Computed values

La<sub>3</sub>BiO<sub>6</sub> (Ibca, orthorhombic) | r2SCAN | volume: 18.1 Å³ per atom
ordered CaMg<sub>0.5</sub>Zn<sub>1.5</sub> (R-3m, rhombohedral) | r2SCAN+rVV10 | volume: 21.2 Å³ per atom
Ag<sub>24</sub>Sb<sub>7</sub>NS<sub>32</sub> (Cm, monoclinic) | r2SCAN | volume: 23.4 Å³ per atom
Hf<sub>24</sub>FeGe<sub>15</sub> (Imm2, orthorhombic) | r2SCAN | volume: 18.7 Å³ per atom
BiCuMo<sub>2</sub>O<sub>8</sub> (C2/m, monoclinic) | r2SCAN+rVV10 | volume: 12.8 Å³ per atom
Y3Ni2In3 (P-62m) | r2SCAN | volume: 22.0 Å³ per atom
Hg4CdS5 (I-4m2) | r2SCAN+rVV10 | volume: 25.5 Å³ per atom
ordered Hf<sub>0.75</sub>Zr<sub>0.125</sub>Ti<sub>0.125</sub> (P-6m2, hexagonal) | r2SCAN | volume: 21.9 Å³ per atom